Calculated properties

SeS₂ in C2, P1 ordered phase, 33% dissimilar pairs / DFT (LDA) / volume: 21.5 Å^3/atom
BaSrSnTiO₆ in Pmmm, under uniaxial strain of +1% in the [001] direction / SevenNet-0 (machine-learned potential) / volume: 13.6 Å^3/atom
Hf₃TiN₄ in Pm3̄m / PET-OMAD-S (machine-learned potential) / volume: 10.9 Å^3/atom
L1₁-ordered PtCu, biaxial ε_∥ = -0.5%, (0001) plane / DFT (LDA) / volume: 13.1 Å^3/atom